Computed values

With PBE+U, we obtain for Eu5Zn2Ga7 in Cmcm an E_f of -0.5 eV atom⁻¹. With GGA-PBEsol, we obtain for C2NbTa in P4/mmm, #123 an E_f of -0.7 eV atom⁻¹.